Computed values

At the r2SCAN+rVV10 level, a neutral vacant rhodium site (Va_{Rh}) in intermetallic HfRhNi₂ in #123 (32-site supercell, all Δμ = 0 relative to the elemental phases) shows a defect formation energy of 2.46 eV.